Computed values

1. amorphous In-Zn-O with In:Zn = 5:1, O atom (bonded to 4 In; 2.89 Å from the defect) at an O vacancy holding two H (charge 0; as two H on metals; the missing O was bonded to 4 In and 1 Zn; nearest metals Zn at 1.7 Å, In at 2.4 Å, In at 2.6 Å, In at 2.7 Å and In at 2.7 Å): r2SCAN (remark: not checked against measurements; a learned potential made the glass; with the core hole its sign may differ) initial-state oxygen 1s core-electron binding energy minus its mean value in the film without defects 0.32 eV, initial-state O 1s core-level shift (CLS) from the same atom's binding energy in the pristine structure -0.01 eV
2. β-Si₃N₄(0001) slab terminated by 6.0 NH₂ and 6.0 NH per square nanometer of surface, C atom (in C8H8O2Ru; bonded to 2 H and 2 C; one of 2 alike) of the adsorbed product of the step Ru(chd)(CO)3 → Ru(chd)(CO)2* + CO (chd = 1,3-cyclohexadiene), θ = 0.67 nm⁻²: PBEsol ΔSCF on r²SCAN+rVV10 geometries (remark: not checked against measurements; the product may have lower forms) core-level C 1s binding-energy shift (relative to C bonded to 2 H and 2 C in gaseous Ru(chd)(CO)3) -1.93 eV
3. Nb segregated to the coincidence interface between Mo(001) and TiN(001), A = 0.79 nm² per solute, coincidence lattice of 8:9 surface meshes, azimuthal rotation 45°, TiN strained by -0.7% and -0.7%: PBEsol (remark: the same calculation in r2SCAN missed its lab check; an idealized interface, with no sites tried inside the TiN) free-surface minus interface segregation energy per solute atom (Rice-Wang, negative = embrittling), with the solute on the Mo fracture surface 0.34 eV
4. Ga₂O₃ in the amorphous phase, O atom (bonded to 3 Ga; 3.52 Å from the defect) at an O vacancy (charge +2; the missing O was bonded to 3 Ga; nearest metals Ga at 1.8 Å, Ga at 2.2 Å, Ga at 2.4 Å, Ga at 2.4 Å and Ga at 3.2 Å): LAK on r²SCAN geometries (remark: such values missed their lab check; a learned potential made the glass; includes a lasting rearrangement of the glass) oxygen-17 quadrupolar coupling C_Q 5.51 MHz
5. methylated amorphous SiO2 (a model of SiOCH), with 2.8 Si-CH3 and 1.4 OH per nm², pentanenitrile adsorbed, 1.45 nm² cell, gas at 10 Pa: transition-state theory on optB88-vdW//r²SCAN+rVV10 (remark: not checked against measurements; one patch of a glass that a learned potential made; the slab may have a lower form) log₁₀ of the equilibrium fractional surface coverage of the undissociated molecule at 250 °C, reactions excluded -3.5
6. NH₂NH(ads) on Mo(110) precovered with cyclopentadienyl (Cp) groups at 2.3 per nm², lateral cell area: 1.75 nm²: RPBE//rev-vdW-DF2 (remark: the same calculation in rev-vdW-DF2 missed its lab check on clean surfaces) ΔE_form (ref. NH₃(g) and H₂(g)) 1.12 eV
7. orthorhombic (oIII, Pca2_1) HfO₂ with 1.56% of its oxygen sites left vacant without charge compensation, no applied stress, Hf₃₂O₆₃ supercell, polarization reversed uniformly by way of the tetragonal phase: HSE06 on r²SCAN+rVV10 geometries calculated bandgap energy (at the transition state) 2.65 eV
8. 3-atom Mo cluster on F-covered Si(100)-(2×1), each dimer atom bearing one F, energetically lowest form found, including reactive binding to the surface: r²SCAN+rVV10 (remark: this method missed its lab check; an atom lies within the surface; it reacts with the surface, and a lower structure may well be missing) formation energy per atom relative to the bulk metal 2.19 eV, mean adsorption energy per atom relative to free atoms (positive = exothermic) 3.80 eV
9. gaseous Mo(CH3O)Cl4: ωB97M-V//ωB97X-D3(BJ) 2S + 1 of the lowest-energy spin state 2
10. glassy HfOF₂, reaction Hf* + 4 F* + 4 Hhfac(g) → Hf vacancy + Hf(hfac)4(g) + 4 HF(g) at a top Hf atom (originally bonded to 6 F), A = 1.39 nm² per surface cell: HSE06-D3(BJ)//r²SCAN+rVV10 (remark: r2SCAN+rVV10 missed its lab check on which materials etch; one site of one small amorphous model) overall reaction energy per atom removed 2.02 eV
11. AlCl₃ adsorbed on the bare (110) facet of Nb, adsorbed as the whole molecule, 0.81 per square nanometre: rev-vdW-DF2 (remark: the same calculation in r2SCAN+rVV10 missed its lab check; counts from the monomer, though the vapour can be largely dimers; at best metastable, as a reacted form is lower in r2SCAN+rVV10) ΔE_ads (negative means binding) -2.41 eV
12. W monomer on a pseudomorphic Pt monolayer supported on W(110): transition-state theory on RPBE with r²SCAN+rVV10's prefactor (remark: not checked against measurements; the added element's arrangement is assumed; the prefactor is assumed, and may be tenfold off) rate per path of the adatom exchange mechanism with a surface-layer atom at 25 °C 3300 s⁻¹, rate per path of the adatom exchange mechanism with a surface-layer atom at 100 °C 210000 s⁻¹, rate per path of the adatom exchange mechanism with a surface-layer atom at 250 °C 2.4e+07 s⁻¹, rate per path of the adatom exchange mechanism with a surface-layer atom at 400 °C 3.3e+08 s⁻¹
13. hcp Ru (112̄3)[11̄00] symmetrical tilt grain boundary containing N, interstitially segregated, 1.21 solute atoms per square nanometre: r²SCAN + Landauer transport (remark: this method missed its lab check on pure metals' clean boundaries; may not be converged) ΔRA relative to the clean boundary -0.047 fΩ m², resistance-area product 0.603 fΩ m², average electron reflection coefficient 51.2 %, Landauer conductance per unit cross-sectional area 0.8500 ×10¹⁵ S/m²
14. Al at the Σ11 (113)[1-10] symmetric tilt grain boundary in fcc Rh, substituting for Rh, 8.35 solute atoms per nm²: r²SCAN + Landauer transport (remark: this method missed its lab check on pure metals' clean boundaries; may not be converged) ΔRA relative to the clean boundary 0.426 fΩ m², resistance-area product 0.620 fΩ m², average electron reflection coefficient 59.3 %, Landauer conductance per unit cross-sectional area 0.9573 ×10¹⁵ S/m²
15. GaP(110) surface without adsorbates, reaction Be (adatom) + Ga (top layer) → Be (top layer) + Ga (adatom) (an adatom's exchange into the top layer), lateral cell area of 1.25 nm²: transition-state theory on ωB97M-V//r²SCAN+rVV10 (remark: not checked against measurements) lg(k/s⁻¹), intermediate → TS, at 400 °C 8.8, lg(k/s⁻¹), intermediate → TS, at 550 °C 9.6, lg(k/s⁻¹), intermediate → TS, at 700 °C 10.1
16. hydroxyl-covered monoclinic HfO₂(1̄11) with OH densities of 2.3 nm⁻² (terminal) and 2.3 nm⁻² (bridging), surface Hf atom (bonded to 6 O, and to O of the adsorbate; 1.8 Å below the adsorbate-free surface's top heavy atom) beside intact adsorbed acetic acid, θ = 0.76 nm⁻²: HSE06 ΔSCF on r²SCAN+rVV10 geometries (remark: its lab check passed, but had no case like this; at best metastable, as a reacted form is lower; less sure for a transition metal in a compound) Hf 4f7/2 CLS relative to the substrate component 0.22 eV
17. Al (Fm3̄m, #225), complex of two copper atoms replacing two aluminum atoms, 108 atoms in the defect-free supercell: RPBE on rescaled r²SCAN geometries (remark: the same calculation in r2SCAN missed its lab check on indium's pairs in Cu and Ag; takes r2SCAN's k-mesh correction, which is too large for this functional; may not be converged with the k-mesh) maximum binding energy among the configurations examined (attraction positive) 0.067 eV
18. gaseous Si(nBu)F3, name: butyltrifluorosilane: ωB97X-D3(BJ) net Hirshfeld charge on the Si atom 0.58 e, Hirshfeld charge on the butyl ligand 0.00 e, Hirshfeld charge q(F) per atom -0.19 e
19. non-crystalline In–Ga–Zn oxide with [In]:[Ga]:[Zn] = 1:1:2, Ga atom (bonded to 4 O; 2.34 Å from the defect) at interstitial H (charge +1; as a hydroxyl; nearest metals Ga at 2.3 Å, Zn at 2.4 Å, Ga at 2.7 Å, Zn at 2.9 Å and Ga at 3.6 Å): r2SCAN (remark: not checked against measurements; a learned potential made the glass; without the cell's charged background, about 0.2 eV higher per unit of positive charge; with the core hole its sign may differ) initial-state gallium 1s core-electron binding energy minus its mean value in the film without defects 0.26 eV, initial-state Ga 1s core-level shift (CLS) from the same atom's binding energy in the pristine structure 0.23 eV
20. wurtzite AlN doped with 25% Y on the cation sites, with the dopants aligned in continuous columns along the c axis, unstrained Al₃₆Y₁₂N₄₈ supercell: HSE06 (remark: the same calculation in r2SCAN+rVV10 missed its lab check) thickness-mode electromechanical coupling coefficient kt² 10.5 %
21. non-crystalline In–Ga–Zn oxide with [In]:[Ga]:[Zn] = 2:1:2, O atom (neighbours Ga at 1.87 Å (which has 4 O), Ga at 1.97 Å (4 O), Zn at 2.05 Å (6 O), Zn at 2.06 Å (4 O)), non-defective cell, melt-quench realization 3, spectrum broadened by 1 eV, photon energies calibrated using the experimental ZnO peak: r²SCAN with a full core hole (remark: such values missed their lab check; a learned potential made the glass) onset energy of the oxygen K-edge NEXAFS spectrum at the 0.25 Mb level 533.27 eV, centre of gravity of the oxygen K-edge X-ray absorption spectrum over 528–548 eV 538.68 eV, oxygen K-edge absorption peak energy (1st of 3 peaks) 535.4 eV, O K-edge NEXAFS peak energy (2nd peak out of 3) 538.8 eV, energy position of peak 3 of 3 in the O K-edge absorption spectrum 546.1 eV
22. single interstitial Al atom in a-SnO₂, defect charge +3, EF at mid-gap, mean over cells (lowest-energy site in each): DD-PBE0 on r²SCAN geometries (remark: not checked against measurements; a learned potential made the glass) dissolution energy with respect to a free Al atom -12.22 eV
23. bare (110) face of RuAl, surface Ru atom (bonded to 6 Al and 4 Ru, and to Cl of the adsorbate; 0.1 Å above the adsorbate-free surface's top heavy atom) beside intact adsorbed PCl3, θ = 1.00 nm⁻²: RPBE ΔSCF on r²SCAN+rVV10 geometries (remark: its lab check passed, but had no case like this; its calibration, in a metal, may not carry over; at best metastable, as a reacted form is lower) Ru 3d5/2 core-electron binding energy (CEBE) from EF on a scale anchored to one measured line 278.80 eV
24. interface model of orthorhombic Hf₀.₅Zr₀.₅O₂(100) on a-SiO₂, O atom (bonded to 1 H at 0.97 Å, 1 Zr at 2.13 Å and 1 Hf at 2.18 Å; bonded to the added H; 1.1 Å into the orthorhombic Hf0.5Zr0.5O2 from the interface) at interstitial H (charge +1; 0.4 Å into the orthorhombic Hf0.5Zr0.5O2 from the interface) in a stack: r²SCAN ΔSCF on HSE06 geometries (remark: atoms' shifts narrowly missed their lab check; one small model of the interface; the alloy is an ordered stand-in) core-level O 1s binding-energy shift (relative to the mean line inside the orthorhombic Hf0.5Zr0.5O2 without the defect) 2.29 eV